compound, case, functional, remark, result
(101) surface of α-cristobalite SiO₂ with 4.9 Q³ silanols per nm², "reaction O-H* + SiCl4 + NH3 → O-SiCl3* + NH3·HCl (first ligand exchange), in-plane supercell area of 1.63 nm²", HSE06-D3(BJ)//r2SCAN+rVV10, r2SCAN+rVV10 missed its lab check on barriers, E_act (adsorbed reactants → TS) 0.40 eV; ΔE‡ relative to separated reactants -0.87 eV; backward activation energy from the adsorbed product complex 1.35 eV
Ge(111) with one Br bonded to every outermost Ge atom, "etch step (*Ge)2GeBr2 + HCl(g) → (*Ge)GeBr2Cl + *GeH (HCl breaking the Ge-Ge back bond; once the site has reacted with 1 Br2), surface area of 1.25 nm² per cell", RPBE//r2SCAN+rVV10, r2SCAN+rVV10 missed its lab check on barriers; a barrierless path may exist; a higher saddle may lie on the way; an adsorbed atom starts beneath the surface; includes the strain of a crowded layer; other bonds change too; the path was followed in a higher electronic state; the saddle covers only a later part of the step, energy barrier from the start of the reaction path 1.53 eV; energy of the transition state relative to the isolated reactants -1.14 eV